HSE06 on r2SCAN+rVV10 geometries gives wurtzite GaN co-doped with Mg (8.33% of cation sites) and Zr (8.33% of cation sites) ((0001) film at -2% biaxial strain, one quasi-random Ga40Mg4Zr4N48 cell, lowest unconstrained path found for polarization reversal in 48 formula units) (remark: not checked against measurements) a switching barrier of 101.8 meV per formula unit.
r2SCAN-D4//ωB97X-D3(BJ) gives the gas-phase reaction CoCp2 + Si(NH2)4 → Co(NH2)Cp + Si(NH2)3(cyclo[CHCHCHCHCH]) (second reactant: a molecular model of an amino group; surface modeled: silicon nitride) (remark: not checked against measurements; the saddle lies below the separated products; another of the model's groups binds in the highest saddle, which may lie too low) an activation enthalpy at 298 K (from separated reactants, quartet path) of 158.8 kJ/mol.
r²SCAN gives P on Ge's site in zinc-blende SiGe (F-43m) (an ordered alloy, charge +1, Td symmetry, local vibrational mode: the 2nd highest of 2, degenerate, in a phonon gap) (remark: its lab check passed, but had no case like this) a harmonic wavenumber of 253 cm-1 and a harmonic wavenumber (64-site cell, one k-point) of 251 cm-1.
HSE06 ΔSCF on r2SCAN+rVV10 geometries gives a surface O atom (bonded to H and Al, and to Ta of the adsorbate; donating 2 H bonds to O; 0.3 Å above the adsorbate-free surface's top heavy atom) beside intact adsorbed Ta(OEt)5 on hydroxylated alpha-phase Al2O3 (0001) with 15.3 × 10¹⁴ bridging OH groups per cm² (coverage 0.73 per nm²) (remark: its lab check passed, but had no case like this) a core-level O 1s binding energy (from the vacuum level of the adsorbate-free surface, calibrated to one measured line) of 536.05 eV and a core-level O 1s binding-energy shift (relative to the substrate's own line) of 1.90 eV.
r2SCAN on PBEsol geometries gives Ag randomly substituted for Al in nickel monoaluminide (NiAl) (Pm-3m) (6.1 per 100 lattice sites, or 12% of the Al sites) a rough share of the projected density of states at the Fermi level (on Ni) of 90 %, a rough share of the projected density of states at the Fermi level (on Al) of 7 % and a rough share of the projected density of states at the Fermi level (on Ag) of 3 %.
HSE06 predicts that a pair made of Nb substituting for Zr and Si substituting for Zr in monoclinic zirconium oxide (P2_1/c) (charge -1, spin 1, about C1 symmetry, nucleus: Nb with 7 O at 2.15 to 2.30 Å, part of the defect and with the most spin) (remark: transition-metal guests' couplings missed their lab check; much of the isotropic part may be the PAW potential's error; the PAW potential put a test molecule's isotropic part far off; the orbital term is left out, and may be large) has a principal ⁹³Nb hyperfine value (smallest in size) of -215 MHz, a principal ⁹³Nb hyperfine value (middle in size) of -276 MHz, a principal ⁹³Nb hyperfine value (largest in size) of -319 MHz and a core-polarization part of the isotropic ⁹³Nb hyperfine coupling of -43.8 MHz.
DD-r2SCAN gives a pair made of Nb substituting for Hf and Sn substituting for Hf in monoclinic hafnium dioxide (in its lowest form at each charge) (remark: not checked against measurements) a lowest principal value of the elastic dipole (positive if it expands the crystal) (charge +1, Fermi level at the valence band top) of -9.5 eV, a middle principal value of the elastic dipole (positive if it expands the crystal) (charge +1, Fermi level at the valence band top) of -5.9 eV and a highest principal value of the elastic dipole (positive if it expands the crystal) (charge +1, Fermi level at the valence band top) of 0.3 eV.
RPBE predicts that Ru_Ti at the (113) twin boundary in C54 TiSi2 (one solute atom per 0.72 nm², with a the shortest axis and c the longest) (remark: not checked against measurements) has a segregation energy from a substitutional site in bulk TiSi2 (negative if bound) (most stable site) of -1.01 eV.
PBEsol predicts that a 6-atom tin nucleus on the clean GaAs(110) surface (unreacted with the surface) (remark: the same calculation in r2SCAN+rVV10 missed its lab check; the flat form isn't level) has an energy of the heaped or upright form less the flat-lying form of 0.28 eV.
harmonic transition-state theory on RPBE//rev-vdW-DF2 gives SiH3CH3* dissociation to SiH2CH3* + H* on the (112) face of Si-terminated tetragonal MoSi2 carrying 4.0 PF3 per nm² (1.24 nm² cell) (remark: the surface itself rearranges; the layer rearranges into a lower form than its reference; the layer has a lower arrangement that the search missed; counts from the reactant's rearranged layer; the top may be too high, as its layer is in a higher form than the reactant's; the search may have missed a lower arrangement of the layer; only an estimate, as no saddle converged; the reactant is unbound in this method, so this means little) a log10 of the forward rate constant in s⁻¹ (200 °C) of 0.3, a log10 of the forward rate constant in s⁻¹ (300 °C) of 2.4 and a log10 of the forward rate constant in s⁻¹ (400 °C) of 3.8.
r2SCAN on HSE06 geometries predicts that Se on a lattice site in cubic diamond (carbon) (charge -1, spin 1/2, about Cs symmetry, nucleus: C with 4 C at 1.53 to 1.59 Å, 2.7 Å from the atom with the most spin, mean of 2 alike) (remark: this charge is never the stable one; probably depends on the cell's size) has a net spin on the atom (in its Voronoi cell) of 0.015 electrons.
HSE06 on r2SCAN+rVV10 geometries predicts that polar orthorhombic (Pca21) ZrO2 with La on 6.25% of the cation sites and compensating vacancies on 1.56% of the O sites (clamped to the polar phase's (111) plane at -1% biaxial strain, in its own lowest orientation, one quasi-random Zr30La2O63 cell) (remark: not checked against measurements) has a highest filled level relative to the polar Pca21 film's (aligned at the anions) of 0.00 eV and a lowest empty level relative to the polar Pca21 film's (aligned at the anions) of 0.00 eV.